Simulation summary

Calculations on Fe2Ni2PdPt2 (space group C2/m, monoclinic) with PET-OMat-S (machine-learned potential) yield a bulk elastic modulus of 85 GPa.